First-principles data

Compound	Symmetry	System	Functional	Result
tetragonal Pd2Nb	I4/mmm	-	HSEsol	calculated band gap 0.00 eV
CdZn3Se4	R3m	-1.2% biaxial strain in the (11-20) plane	r2SCAN+D3(BJ)	elastic strain energy 2.396 meV per atom; mean in-plane stress σ_∥ (positive = tensile) -1.351 GPa
monoclinic Al2In2N3As	Pm	-1% biaxial strain in the (001) plane	r2SCAN meta-GGA	softest optical mode frequency at q = 0 (negative if unstable) 60.60 1/cm
rock-salt HgS	Fm-3m	-	r2SCAN+rVV10	density of states within about 0.2 eV of the Fermi energy 0.422 states/eV per atom; avg. Fermi velocity v_F 5.392 10⁵ m/s